When RuO(CHD)(ad) → RuO(ad) + CHD(ad) on ruthenium (10-11) (chd: 1,3-cyclohexadiene) is calculated with harmonic transition-state theory on r²SCAN+rVV10//rev-vdW-DF2 (remark: the same calculation in rev-vdW-DF2 missed its lab check on barriers; the path may rise further; only an estimate, as no saddle converged), the log10 of the forward rate coefficient in s⁻¹ at 200 °C is 0.2, the log10 of the forward rate coefficient in s⁻¹ at 300 °C is 2.5, the log10 of the forward rate coefficient in s⁻¹ at 400 °C is 4.0 and the 300 °C reverse rate constant per site at unit coverages, log10(k/s⁻¹) is 0.8.